{"formula": "O6SnSrTe", "sg": "P312", "case": "antimony dopant on a tellurium site", "xc": "r2SCAN with HSE06 band edges", "remark": "further charges may be stable", "unpaired electrons (charge 0)": 1, "unpaired electrons (charge -1)": 0.00}